DFT results

compound  case  method  computed Eg^dir [eV]
tetragonal scheelite BiO4V  biaxially strained by -1% in the (001) plane  GW (G0W0 from PBEsol)  3.595